Calculated properties

YF3(010) with one added YF3 unit, added Y atom (originally bonded to 6 F) carrying 2 acac (the surface has 2 F fewer), 1.66 nm² cell by r²SCAN+rVV10 -> Y Bader charge 2.35 e, net Bader charge of all ligands -1.48 e, outward movement of the Y atom 0.04 Å, minimum Y-surface bond length 2.17 Å, number of bonds still linking the Y atom to the surface 5
CdTe, Y incorporated on the Cd sublattice (YCd) by r²SCAN+rVV10 -> Bader charge on Y for defect charge state q = +1 1.85 e
clean bixbyite Y$_2$O$_3$(111), top Y atom (originally bonded to 5 O) carrying 3 Cl and 2 NH3 (the surface has 3 H on its O atoms), 1.94 nm² slab cell by r²SCAN+rVV10 (remark: a state may be metastable) -> Y Bader charge 2.21 e, net Bader charge of all ligands -2.39 e, outward movement of the Y atom 1.01 Å, minimum Y-surface bond length 2.20 Å, number of bonds still linking the Y atom to the surface 3